| crystal | space group | case | method | remark | result |
|---|---|---|---|---|---|
| rhombohedral perovskite lanthanum aluminate | - | rhenium-for-aluminum substitution, in the growth that favours it most, with chemical potentials relative to the elements of 0 eV for Re and -4.56 eV for Al | r2SCAN with HSE06 band edges | not checked against measurements | defect formation energy ΔH_D,q (q = -2, E_F = E_V) 12.05 eV; defect formation energy E^f for a mid-gap Fermi level 1.08 eV |
| wurtzite cadmium sulfide | - | silver interstitial, in the growth that favours it most, with chemical potentials relative to the elements of 0 eV for Ag | r2SCAN+rVV10 with HSE06 band edges | a lower state may be missing; not checked against measurements | defect formation energy ΔH_D,q (q = +1, E_F = E_V) -0.36 eV; defect formation energy E^f for a mid-gap Fermi level 0.76 eV |
| C-type dysprosium oxide | - | selenium-for-oxygen substitution, with the pure elements as reservoirs | DFT-HSE06 | an unsure finite-size correction; the guest's 4f shell is frozen; not checked against measurements | defect formation energy ΔH_D,q (q = +6, E_F = E_V) -2.32 eV |
| HfZrO4 | P21 | Ta on Hf's site, an ordered alloy, with the pure elements as reservoirs | DFT-HSE06 | a hybrid suits this metal reservoir poorly; not checked against measurements | defect formation energy ΔH_D,q (q = -4, E_F = E_V) 24.09 eV |